Computed values

Crystal	Method	Remark	std. dev. among sites neighboring voids of the lowest single-hop Ea for N2 migration (charge 0) [eV]
an interstitial N2 molecule in amorphous In-Ga-Zn oxide (In:Ga:Zn = 4:2:3)	HSE06	a learned potential made the glass; not checked against measurements; a lower hop is often missed; one hop doesn't show how mobile it is	0.67
molecular N2 at an interstitial site in a-Ga-Zn-O (Ga:Zn atomic ratio 1:1)	HSE06 (relaxed in HSE06)	a learned potential made the glass; not checked against measurements; a lower hop is often missed; one hop doesn't show how mobile it is	0.40
single N2 molecule in an interstitial position in low-density (5.53 g/cm³) amorphous InGaZnO4	DD-PBE0	a learned potential made the glass; not checked against measurements; a lower hop is often missed; one hop doesn't show how mobile it is	1.11